Computed values

r²SCAN gives orthorhombic Zn3O2 (C222_1, orthorhombic) a volume of 13 Å³ per atom.
r²SCAN gives tetragonal BiPd6Se2 (I4mm, tetragonal) a magnetic moment of 0.0 μB per atom.
r²SCAN gives AgPdNbO4 (P21/m) a density of 6.60 g/cm³, an energy above competing phases of 104 meV/atom and a cohesive energy of 5.10 eV/atom.
GGA-PBEsol gives cubic K2FrAs (Fm-3m, cubic) a bulk modulus of 15 GPa.